Computed values

Sn3Pd2RuMg3 [P-62m, No. 189]
functional: r2SCAN
atomic volume: 18.6 Å³/atom

PdZrSc2 [P4/mmm, No. 123], +0.5% biaxial strain parallel to (001)
functional: TASK
Fermi-surface average of vF: 3.323 10⁵ m/s

ZnRuBa2O6 [I4/mmm, No. 139], lattice parameters set to Sr2RuZnO6 values
functional: r2SCAN
bulk modulus: 196 GPa

PdFeTi2Sb2 [I-42d, No. 122], external pressure of 10 GPa
functional: r2SCAN
atomic volume: 17.1 Å³/atom

NiPtNb2 [P2_1/m, No. 11], lattice parameters set to Hf2PtNi values
functional: r2SCAN
nearest-neighbor distance averaged over all atoms: 2.653 Å
average Nb-site bond length (7 nearest neighbors): 2.771 Å

CdPb5Se6 [P-3m1, No. 164], external pressure of 2 GPa
functional: PET-MAD-S 1.6 (machine-learned potential)
atomic volume: 27.3 Å³/atom

V6C3N [R3, No. 146]
functional: RPA@r2SCAN
heat of formation: -0.64 eV atom⁻¹

C8H9NOS [P-1, No. 2]
functional: HISS
remark: doubtful
mh* (harmonic average over directions): 2.640 m0